DFT results

crystal & symmetry & case & method & remark & result & experiment \\
\hline
NiGeO3 & R-3 & (10-17) surface & r2SCAN+U & - & surface energy 1.27 J/m2 & - \\
LiAlC & #62 & - & r2SCAN & - & density 2.55 g/cm³; energy above competing phases -60 meV/atom; cohesive energy 4.50 eV/atom & - \\
Mg5Zn3Se16 & #148 & - & r2SCAN & - & volume 21.9 Å³/atom & - \\
Mn2FeC & #14 & (100) face & r2SCAN & - & work function 3.63 eV & - \\
ZnNi3O2(SeO3)2 & #166 & - & r2SCAN+U & - & volume 12.0 Å³/atom & - \\
Hf7ZrO16 & #1 & (01-1) face & r2SCAN & may be polar & surface energy 1.64 J/m2 & - \\
Ac3Os & C2/m & - & r2SCAN & - & coherence length without defects in r2SCAN 491 nm; London penetration depth without defects in r2SCAN 96 nm; product of λ and the phonons' mean square energy 28 meV²; logarithmic mean energy of the phonons that couple in r2SCAN 5.6 meV & - \\
ZrTiRu2Te2 & #115 & - & r2SCAN with the gap of HSE06, with independent particles & - & film's extinction coefficient k at 365 nm 2.87; film's refractive index n at 365 nm 4.36 & - \\
Li4CuZnGe2 & #115 & - & r2SCAN+rVV10 & - & bulk modulus 63 GPa & - \\
rutile HfO2 & P42/mnm & - & HSEsol & - & energy of formation -3.68 eV/atom & HfO2 (phase not stated): formation enthalpy = -3.84 eV/atom (298 K) \\
CrRu3B8 & P-6m2 & spin-orbit: if heavy & isotropic Eliashberg theory in r2SCAN & - & superconducting temperature by isotropic Eliashberg theory in r2SCAN, with any correction for spin-orbit coupling 0.0 K & - \\
Hf2Rh5PtB & #107 & - & r2SCAN, Reuss's bound at 300 K & - & Reuss bulk modulus at 300 K by r2SCAN 236.9 GPa & - \\